{"compound": "the bcc Ta(110) / MnP-type NiSi(010) junction", "system": "listed from the bottom up, matched at 11:3 surface cells, strained by up to 0.8%, each crystal's close-packed rows turned from the last one's by 7°", "method": "LAK + Landauer transport", "remark": "the same calculation in r2SCAN missed its lab check on sharp joins of pure metals; an idealized interface; a lower structure may exist", "specific resistance [fΩ m²]": 2.26, "mean electron reflection probability (incident from the lower Ta) [%]": 82.3, "mean electron reflection probability (incident from the upper NiSi) [%]": 47.7, "Landauer conductance per area [×10¹⁵ S/m²]": 0.2880}